Computed values

a collision-limit estimate on ωB97M-V//PBE0-D3(BJ) predicts that the gas-phase reaction BMe2(dmp) → BMe2 + dmp (dmp: 3-dimethylaminopropyl) (remark: not checked against measurements) has a log10 of an upper bound on the high-pressure rate constant in s⁻¹ (200 °C) of -31.4, a log10 of an upper bound on the high-pressure rate constant in s⁻¹ (300 °C) of -21.9 and a log10 of an upper bound on the high-pressure rate constant in s⁻¹ (400 °C) of -15.3.
a collision-limit estimate on ωB97M-V//PBE0-D3(BJ) predicts that the gas-phase reaction TiCp(NMe2)3 → TiCp(NMe2)2 + NMe2 (remark: not checked against measurements; unsure, as CCSD(T) disagrees) has a log10 of an upper bound on the high-pressure rate constant in s⁻¹ (200 °C) of -7.7, a log10 of an upper bound on the high-pressure rate constant in s⁻¹ (300 °C) of -2.9 and a log10 of an upper bound on the high-pressure rate constant in s⁻¹ (400 °C) of 0.5.
a collision-limit estimate on ωB97M-V//PBE0-D3(BJ) predicts that the gas-phase reaction SiCp(OMe)3 → SiCp(OMe)2 + OMe (remark: not checked against measurements) has a log10 of an upper bound on the high-pressure rate constant in s⁻¹ (200 °C) of -36.8, a log10 of an upper bound on the high-pressure rate constant in s⁻¹ (300 °C) of -26.9 and a log10 of an upper bound on the high-pressure rate constant in s⁻¹ (400 °C) of -20.0.
a collision-limit estimate on ωB97M(2)//PBE0-D3(BJ) predicts that the gas-phase reaction [W(OH)5]2 → 2 W(OH)5 (remark: not checked against measurements; a ground state's spin is unsure) has a log10 of an upper bound on the high-pressure rate constant in s⁻¹ (200 °C) of 7.6, a log10 of an upper bound on the high-pressure rate constant in s⁻¹ (300 °C) of 9.9 and a log10 of an upper bound on the high-pressure rate constant in s⁻¹ (400 °C) of 11.4.
a collision-limit estimate on r²SCAN-D4//PBE0-D3(BJ) predicts that the gas-phase reaction ScHCl2 → ScCl2 + H (remark: not checked against measurements) has a log10 of an upper bound on the high-pressure rate constant in s⁻¹ (200 °C) of -15.1, a log10 of an upper bound on the high-pressure rate constant in s⁻¹ (300 °C) of -9.7 and a log10 of an upper bound on the high-pressure rate constant in s⁻¹ (400 °C) of -5.9.
a collision-limit estimate on ωB97M-V//PBE0-D3(BJ) gives the gas-phase reaction Mo(NEtMe)6 → Mo(NEtMe)5 + NEtMe (remark: not checked against measurements; the functionals disagree widely) a log10 of an upper bound on the high-pressure rate constant in s⁻¹ (200 °C) of 10.9 and a log10 of an upper bound on the high-pressure rate constant in s⁻¹ (300 °C) of 12.9.
a collision-limit estimate on ωB97M(2)//PBE0-D3(BJ) gives the gas-phase reaction W(PF3)5 → W(PF3)4 + PF3 (remark: not checked against measurements) a log10 of an upper bound on the high-pressure rate constant in s⁻¹ (200 °C) of -3.7, a log10 of an upper bound on the high-pressure rate constant in s⁻¹ (300 °C) of 0.1 and a log10 of an upper bound on the high-pressure rate constant in s⁻¹ (400 °C) of 2.7.
a collision-limit estimate on ωB97M(2)//PBE0-D3(BJ) predicts that the gas-phase reaction ZnMe2(NHMe2) → ZnMe2 + HNMe2 (remark: not checked against measurements) has a log10 of an upper bound on the high-pressure rate constant in s⁻¹ (200 °C) of 12.6.